Simulation summary

Task: estimate the rigid-ion Morse (force field) result for 2H delafossite cuprous chromite (+1.5% biaxial strain in the (0001) plane).
Answer: E_strained − E_unstrained 4.673 meV atom⁻¹ and half-trace of the in-plane stress tensor (compression negative) 4.317 GPa

Q: What does DFT (r2SCAN) give for ordered Cs₀.₇₅Na₀.₂₅Te in Immm, no. 71 (+1.6% uniaxial strain along [001])?
A: The E_strained − E_unstrained is 0.809 meV atom⁻¹ and the tension-positive uniaxial stress is 0.347 GPa.

Q: What does DFT (r2SCAN) give for AgCd₂AlSe₄ in Cm, no. 8 (+3% uniaxial strain along [100], other dimensions held)?
A: The E_strained − E_unstrained is 5.153 meV atom⁻¹ and the tension-positive uniaxial stress is 2.192 GPa.

Task: estimate the rigid-ion Morse (force field) result for orthorhombic barium metasilicate (-3.6% biaxial strain in the (100) plane).
Answer: E_strained − E_unstrained 11.70 meV atom⁻¹ and half-trace of the in-plane stress tensor (compression negative) -3.351 GPa

Q: What does PET-MAD-S 1.6 (machine-learned potential) give for Li₂MgSiS₄ in I-4, no. 82 (-2% biaxial strain in the (001) plane)?
A: The E_strained − E_unstrained is 2.207 meV atom⁻¹ and the half-trace of the in-plane stress tensor (compression negative) is -0.887 GPa.

Task: estimate the DFT (r2SCAN) result for Mn₃Ge in Pm-3m, no. 221 (-3% uniaxial strain along [001]) (remark: doubtful).
Answer: E_strained − E_unstrained 5.829 meV atom⁻¹ and tension-positive uniaxial stress -3.904 GPa

Q: What does DFT (PBEsol) give for YSc2Al2N5 in R3m (-3% biaxial strain in the (0001) plane)?
A: The E_strained − E_unstrained is 31.75 meV atom⁻¹ and the half-trace of the in-plane stress tensor (compression negative) is -16.45 GPa.

Task: estimate the rVV10 result for C₂H₈FN₄O₄P in Cc, no. 9 (-0.8% uniaxial strain along [001]).
Answer: E_strained − E_unstrained 0.019 meV atom⁻¹ and tension-positive uniaxial stress -0.176 GPa

Task: estimate the PET-MAD-S 1.6 (machine-learned potential) result for chalcopyrite CuAlS2 in I-42d (-1% biaxial strain in the (001) plane).
Answer: E_strained − E_unstrained 1.029 meV atom⁻¹ and half-trace of the in-plane stress tensor (compression negative) -0.901 GPa

Task: estimate the DFT (PBEsol) result for In₃VO₇ in R3m, no. 160 (-1% biaxial strain in the (0001) plane).
Answer: E_strained − E_unstrained 0.753 meV atom⁻¹ and half-trace of the in-plane stress tensor (compression negative) -0.681 GPa

Q: What does MS0 give for CSi₅ in C222, no. 21 (+4.5% biaxial strain in the (010) plane, other dimensions held)?
A: The E_strained − E_unstrained is 56.68 meV atom⁻¹ and the half-trace of the in-plane stress tensor (compression negative) is 11.29 GPa.

Q: What does PET-OMAD-S+D3(BJ) (machine-learned potential) give for Ga₅Al₂As₅Sb₂ in R3m, no. 160 (+4.5% uniaxial strain along [0001])?
A: The E_strained − E_unstrained is 16.11 meV atom⁻¹ and the tension-positive uniaxial stress is 4.797 GPa.

Task: estimate the DFT (PBEsol) result for InScZnO₄ in R3m, no. 160 (+2% biaxial strain in the (0001) plane).
Answer: E_strained − E_unstrained 8.820 meV atom⁻¹ and half-trace of the in-plane stress tensor (compression negative) 5.815 GPa

Task: estimate the r²SCAN+D3(BJ) result for nevskite (bismuth monoselenide) in P-3m1, no. 164 (-0.75% uniaxial strain along [1-100]).
Answer: E_strained − E_unstrained 0.147 meV atom⁻¹ and tension-positive uniaxial stress -0.330 GPa

Task: estimate the DFT (r2SCAN) result for AgInTeS in I2₁2₁2₁, no. 24 (+2% uniaxial strain along [100], other dimensions held).
Answer: E_strained − E_unstrained 1.810 meV atom⁻¹ and tension-positive uniaxial stress 1.043 GPa

Q: What does DFT (r2SCAN) give for LiYbAg₂Sb₂ in P-3m1, no. 164 (+3% biaxial strain in the (0001) plane, other dimensions held) (remark: doubtful)?
A: The E_strained − E_unstrained is 16.98 meV atom⁻¹.

Q: What does PET-OMAD-S (machine-learned potential) give for LaRu₄Sb₁₂ in Im-3, no. 204 (-0.75% uniaxial strain along [001])?
A: The E_strained − E_unstrained is 0.605 meV atom⁻¹ and the tension-positive uniaxial stress is -1.139 GPa.

Task: estimate the SevenNet-l3i5+D3(BJ) (machine-learned potential) result for Cd₃SSe₂ in P3m1, no. 156 (+3.6% uniaxial strain along [0001]).
Answer: E_strained − E_unstrained 6.196 meV atom⁻¹ and tension-positive uniaxial stress 2.079 GPa

Q: What does DFT (r2SCAN) give for SrLaPt₂P₂ in P-3m1, no. 164 (-2% biaxial strain in the (0001) plane) (remark: doubtful)?
A: The E_strained − E_unstrained is 15.60 meV atom⁻¹.

Task: estimate the DFT (PBEsol) result for TiCo₄Pt in F-43m, no. 216 (-1.5% biaxial strain in the (111) plane, other dimensions held).
Answer: E_strained − E_unstrained 9.510 meV atom⁻¹ and half-trace of the in-plane stress tensor (compression negative) -8.387 GPa

Task: estimate the r²SCAN+D4 result for ordered InTe₀.₅Se₀.₂₅S₀.₂₅ in R3m, no. 160 (+1.5% biaxial strain in the (0001) plane).
Answer: E_strained − E_unstrained 3.109 meV atom⁻¹ and half-trace of the in-plane stress tensor (compression negative) 1.013 GPa

Q: What does DFT (r2SCAN) give for ordered Li₂Si₀.₅Ge₀.₅S₃ in Cm, no. 8 (+3% biaxial strain in the (001) plane)?
A: The E_strained − E_unstrained is 8.010 meV atom⁻¹ and the half-trace of the in-plane stress tensor (compression negative) is 2.225 GPa.

Task: estimate the DFT (PBEsol) result for Ta2NbSbO10 in Pm (+1.5% biaxial strain in the (010) plane).
Answer: E_strained − E_unstrained 3.078 meV atom⁻¹ and half-trace of the in-plane stress tensor (compression negative) 2.331 GPa

Task: estimate the DFT (r2SCAN) result for Sn₂Sb₂Te₃S₂ in Cm, no. 8 (-4.5% biaxial strain in the (100) plane).
Answer: E_strained − E_unstrained 33.95 meV atom⁻¹ and half-trace of the in-plane stress tensor (compression negative) -4.427 GPa